## LiGeBO4 (I-4, No. 82)
r²SCAN+U results
computed energy gap: 5.51 eV